First-principles data

gaseous GeHBr, name: bromogermylene / r²SCAN-D4//ωB97X-D3(BJ) (remark: this method's mean absolute error is over its lab check's limit) / first vertical ionization energy 9.26 eV
gaseous SiCl2(py), name: dichloro(pyridine)silicon / B2GP-PLYP-D3(BJ)//ωB97X-D3(BJ) (remark: not checked against measurements) / first vertical ionization energy 7.96 eV / adiabatic ionisation energy 7.07 eV / vertical electron affinity 0.62 eV / adiabatic electron affinity (EA_a) 1.11 eV / vertical detachment energy of the anion 1.43 eV
gaseous GaCl3(OH2), name: aquatrichlorogallium / PBE0-D3(BJ)//ωB97X-D3(BJ) (remark: not checked against measurements) / first vertical ionization energy 10.85 eV / adiabatic ionisation energy 10.26 eV / vertical electron affinity 0.30 eV / adiabatic EA with the anion optimized to a complex of weakly interacting fragments 1.57 eV / anion vertical detachment energy (anion consists of loosely bound fragments) 3.61 eV
gaseous PO2Br, name: bromodioxophosphorus / r²SCAN-D4//ωB97X-D3(BJ) (remark: not checked against measurements) / first vertical ionization energy 11.44 eV / adiabatic ionisation energy 11.42 eV / vertical electron affinity 0.86 eV / adiabatic electron affinity (EA_a) 2.38 eV / vertical detachment energy of the anion 3.49 eV
gaseous AlH2(OtBu), name: (tert-butoxo)dihydridoaluminium / CCSD(T)//ωB97X-D3(BJ) (remark: not checked against measurements) / first vertical ionization energy 10.22 eV / adiabatic ionisation energy 9.46 eV
gaseous BO2, name: boron dioxide / r²SCAN-D4//ωB97X-D3(BJ) (remark: not checked against measurements) / first vertical ionization energy 12.90 eV / adiabatic ionisation energy 12.88 eV / vertical electron affinity 4.13 eV / vertical detachment energy of the anion 4.13 eV
gaseous W(C6H6)(CO)3, name: (benzene)tricarbonyltungsten / B2GP-PLYP-D3(BJ)//ωB97X-D3(BJ) (remark: not checked against measurements) / first vertical ionization energy 7.55 eV / adiabatic ionisation energy 7.43 eV / adiabatic electron affinity (EA_a) 0.37 eV / vertical detachment energy of the anion 0.94 eV
gaseous ZnH(OSiMe3), name: hydrido(trimethylsiloxo)zinc / r²SCAN-D4//ωB97X-D3(BJ) (remark: not checked against measurements) / first vertical ionization energy 9.25 eV / adiabatic ionisation energy 8.63 eV / adiabatic electron affinity (EA_a) 0.13 eV / vertical detachment energy of the anion 1.42 eV
gaseous CH2OMe, name: methoxymethyl radical / r²SCAN-D4//ωB97X-D3(BJ) (remark: not checked against measurements) / first vertical ionization energy 7.79 eV / electron affinity (adiabatic, anion rearranged) 1.72 eV / vertical detachment energy of the rearranged anion 1.65 eV
gaseous SiF3(NMe2), name: (dimethylamino)trifluorosilane / r²SCAN-D4//ωB97X-D3(BJ) (remark: not checked against measurements) / first vertical ionization energy 9.25 eV / adiabatic ionisation energy 8.66 eV
gaseous ZnMe(NCO), name: (isocyanato)(methyl)zinc / r²SCAN-D4//ωB97X-D3(BJ) (remark: not checked against measurements; an electronic state is unsure) / first vertical ionization energy 10.14 eV
gaseous Ru(acac)2, name: bis(acetylacetonato)ruthenium / B2GP-PLYP-D3(BJ)//ωB97X-D3(BJ) (remark: not checked against measurements) / first vertical ionization energy 6.71 eV / adiabatic ionisation energy 6.43 eV / adiabatic electron affinity (EA_a) 1.32 eV / vertical detachment energy of the anion 1.33 eV